Compound, Space group, System, Theory, Remark, Result
monoclinic CsSnCl3, P21/c, "(001) surface, 15.3 Å film", r2SCAN meta-GGA, doubtful: it includes the strain energy of another functional's geometry, surface formation energy 0.1 J/m^2
KAuBr₃(100) slab, #12, 10.8 Å thick layer, HISS, -, IP 6.5 eV
Pd₂In₃, #164, "point defect Ni_In (6-fold site), substitution level 1/18", GGA-PBEsol, -, density of states N(E) averaged over approximately E_F ± 0.4 eV 0.439 states/eV per atom
MgCd₂SeTe₂, #8, "neutral point defect V_Se (next to 2 Cd and 2 Mg), calculated in a cell of 36 atoms", HSE12, -, computed max. energy gap near E_F 2.124 eV; computed HOMO-LUMO gap 2.124 eV